{"compound": "beta-silicon nitride", "system": "oxygen-on-nitrogen substitution, on the N site with 3 Si neighbours at a mean 1.73 Å, net spin 1 μB at charge 0 and 0 μB at charge -1", "method": "HISS", "remark": "one charge is never the lowest (negative U)", "generalised configuration coordinate offset ΔQ between the 0 and -1 charge states [amu^½ Å]": 1.98, "max. atomic displacement, 0/-1 [Å]": 0.34}
{"compound": "monoclinic HfO2", "space_group": "P21/c", "system": "Co on Hf's site, net spin 3 μB at charge +2 and 2 μB at charge +1, in a metastable form at charge +2", "method": "DD-r²SCAN", "remark": "the same atoms are lower as another defect; the spin is unsure", "generalised configuration coordinate offset ΔQ between the +2 and +1 charge states [amu^½ Å]": 3.41, "max. atomic displacement, +2/+1 [Å]": 0.16}
{"compound": "alpha-quartz SiO2", "space_group": "P3221", "system": "Re on Si's site, net spin 4 μB at charge -1 and 3 μB at charge -2, in a metastable form at charge -2", "method": "r2SCAN meta-GGA", "remark": "the spin is unsure", "generalised configuration coordinate offset ΔQ between the -1 and -2 charge states [amu^½ Å]": 10.90, "max. atomic displacement, -1/-2 [Å]": 0.93}
{"compound": "hexagonal gallium nitride", "system": "complex formed by a scandium-on-gallium substitution and a missing gallium atom, net spin 1 μB at charge -2 and 0 μB at charge -3", "method": "HSE06 hybrid DFT", "generalised configuration coordinate offset ΔQ between the -2 and -3 charge states [amu^½ Å]": 1.67, "max. atomic displacement, -2/-3 [Å]": 0.10}
{"compound": "diamond cubic Si", "space_group": "Fd-3m", "system": "As on Si's site next to C on Si's site, net spin 0 μB at charge +1 and 1 μB at charge 0", "method": "HSE06 hybrid DFT", "remark": "the pair isn't bound at some charges", "generalised configuration coordinate offset ΔQ between the +1 and 0 charge states [amu^½ Å]": 3.47, "max. atomic displacement, +1/0 [Å]": 0.52}
{"compound": "4H-silicon carbide", "space_group": "P63mc", "system": "complex formed by an arsenic-on-silicon substitution and a missing carbon atom, on the hexagonal site of C and the hexagonal site of Si, net spin 1 μB at charge +2 and 0 μB at charge +1", "method": "HSE06 hybrid DFT", "generalised configuration coordinate offset ΔQ between the +2 and +1 charge states [amu^½ Å]": 1.44, "max. atomic displacement, +2/+1 [Å]": 0.14}